Computed values

Formula, Space group, System, Method, Result
Ni2PbPt, I-4m2, -, rMS-RPBEl, ΔH_f 0.10 eV per atom
Co5Cu, P-62m, -, r²SCAN+SOC, total magnetic moment per atom 1.46 μB per atom
Au2BrCs3, Immm, at 3 gigapascals, DFT-PBEsol, cell volume per atom 36.4 Å³/atom
AlGa2N3, I-4m2, (110)-plane biaxial strain: -1.5%, DFT-r2SCAN, out-of-plane strain normal to (110) 1.562 %